Q: What does LDA give for Hg<sub>3</sub>P<sub>2</sub> (Pn-3m, no. 224) (remark: doubtful: it includes the strain energy of another functional's geometry)?
A: The formation energy is 0.41 eV atom⁻¹.

Task: estimate the r²SCAN result for HfSnO<sub>4</sub> (P-42<sub>1</sub>m, no. 113).
Answer: formation energy -2.79 eV atom⁻¹

Task: estimate the PBEsol result for Au2ClBr (P4/mmm).
Answer: formation energy 0.31 eV atom⁻¹

Q: What does LDA give for SnP (F-43m, no. 216)?
A: The formation energy is 0.26 eV atom⁻¹.

Task: estimate the PBE result for Mg<sub>3</sub>SnGe<sub>2</sub>Si<sub>2</sub>N<sub>8</sub> (P1, no. 1) (remark: doubtful: it includes the strain energy of another functional's geometry).
Answer: formation energy -0.56 eV atom⁻¹

Task: estimate the PW91 result for AlTaO<sub>2</sub>Se<sub>2</sub> (Cmmm, no. 65) (remark: doubtful: it includes the strain energy of another functional's geometry).
Answer: formation energy -1.48 eV atom⁻¹

Q: What does LDA give for Ga<sub>2</sub>PBr (R3m, no. 160) (remark: doubtful: it includes the strain energy of another functional's geometry)?
A: The formation energy is -0.29 eV atom⁻¹.

Q: What does MACE-MPA-0 (machine-learned potential) give for ordered Nb<sub>0.75</sub>Ta<sub>0.25</sub>N (Pm-3m, no. 221)?
A: The formation energy is -0.92 eV atom⁻¹.

Task: estimate the rev-vdW-DF2 result for SnMoSe<sub>4</sub> (P-6m2, no. 187).
Answer: formation energy -0.28 eV atom⁻¹

Q: What does PBEsol give for Hf<sub>3</sub>Mn (P4/mmm, no. 123) (remark: doubtful: it includes the strain energy of another functional's geometry)?
A: The formation energy is -0.03 eV atom⁻¹.

Task: estimate the PBEsol result for SrPbZr2S6 (Pmm2).
Answer: formation energy -1.38 eV atom⁻¹

Task: estimate the PBEsol result for Sn<sub>2</sub>GeC (Pm, no. 6).
Answer: formation energy 0.51 eV atom⁻¹

Task: estimate the PBEsol result for Al5PAs4 (I-4m2) (remark: doubtful: it includes the strain energy of another functional's geometry).
Answer: formation energy -0.47 eV atom⁻¹

Q: What does LDA give for MnPb (P2<sub>1</sub>3, no. 198) (remark: not the ground state; doubtful: it includes the strain energy of another functional's geometry)?
A: The formation energy is 0.58 eV atom⁻¹.

Q: What does MACE-MPA-0 (machine-learned potential) give for AgCuNiSn (R3m, no. 160)?
A: The formation energy is 0.04 eV atom⁻¹.

Task: estimate the r²SCAN result for RbSr2AsBr2 (P-6m2, No. 187).
Answer: formation energy -1.85 eV atom⁻¹

Q: What does PBEsol+D3(BJ) give for In7P3Sb4 (Imm2)?
A: The formation energy is -0.02 eV atom⁻¹.

Task: estimate the SCAN result for TaSbSe<sub>5</sub> (I4mm, no. 107) (remark: doubtful: it includes the strain energy of another functional's geometry).
Answer: formation energy 0.09 eV atom⁻¹

Q: What does PBE give for LiIrGa<sub>2</sub> (Fm-3m, no. 225)?
A: The formation energy is -0.48 eV atom⁻¹.

Task: estimate the PBE result for PtCoSi<sub>2</sub> (P2<sub>1</sub>/m, no. 11).
Answer: formation energy -0.65 eV atom⁻¹

Task: estimate the MACE-MPA-0 (machine-learned potential) result for NbMo<sub>3</sub> (Pm-3m, no. 221).
Answer: formation energy 0.40 eV atom⁻¹

Task: estimate the WC result for ZrTa<sub>2</sub>C<sub>3</sub> (C2/m, no. 12) (50% unlike-species pairs, C2/m ordering) (remark: doubtful: it includes the strain energy of another functional's geometry).
Answer: formation energy -0.79 eV atom⁻¹

Q: What does PBEsol give for CoNi<sub>3</sub> (Cmmm, no. 65)?
A: The formation energy is 0.01 eV atom⁻¹.

Q: What does PBE+U give for Rb<sub>3</sub>PtVO<sub>4</sub> (Cmcm, no. 63)?
A: The formation energy is -1.65 eV atom⁻¹.

Q: What does PBE give for InCuO (Cmme, no. 67)?
A: The formation energy is -0.48 eV atom⁻¹.

Task: estimate the revTPSS result for In3NPAs (P3m1) (remark: doubtful: it includes the strain energy of another functional's geometry).
Answer: formation energy 0.10 eV atom⁻¹

Q: What does PBE give for ordered Ga<sub>0.6</sub>In<sub>0.4</sub>N (R-3m, no. 166)?
A: The formation energy is 0.21 eV atom⁻¹.

Task: estimate the RPBE result for Sc<sub>2</sub>CrFeO<sub>6</sub> (R3, no. 146) (remark: doubtful: it includes the strain energy of another functional's geometry).
Answer: formation energy -2.51 eV atom⁻¹

Q: What does PBE+D3(BJ) give for PtSSe (P3m1, no. 156) (38% unlike-species pairs, P3m1 ordering)?
A: The formation energy is -0.39 eV atom⁻¹.

Q: What does PBE give for KLiPbN<sub>2</sub> (P-4m2, no. 115)?
A: The formation energy is 0.28 eV atom⁻¹.

Q: What does PBEsol give for PtNiGeSi (Pmc2<sub>1</sub>, no. 26)?
A: The formation energy is -0.52 eV atom⁻¹.

Task: estimate the LDA result for ordered Mg<sub>0.5</sub>Zn<sub>0.5</sub>Cl<sub>2</sub> (P2/m, no. 10) (remark: doubtful: it includes the strain energy of another functional's geometry).
Answer: formation energy -1.68 eV atom⁻¹